Computed values

crystal, space group, method, remark, E_form [eV/atom]
K2ThSnS4, P2/m, GGA-PBEsol, -, -1.41
Sn3SSe3Te2, P3m1, HSE06+D3(BJ), -, -0.33
VMoN, Imma, WC, -, -0.87
ZrReS2Te2, P3m1, HSE, doubtful: it includes the strain energy of another functional's geometry, -0.60
BaGaSi, Pmmm, r2SCAN+SOC, -, -0.56
Sr2AuZn, R3m, OFR2, -, -0.47
ZrV2S2Se4, C2, r2SCAN+rVV10, -, -1.13
CaNi2B2, C2/c, r2SCAN+rVV10, -, -0.41
SrLaZnIn, F-43m, r2SCAN+SOC, -, -0.42
Pt8Cu2ZnHg, I4/mmm, r²SCAN, -, -0.14
Cr4Te3Se5, R3, GGA-PBEsol, -, -0.27
Pb2Zn2S3Se, P3m1, r²SCAN, -, -0.65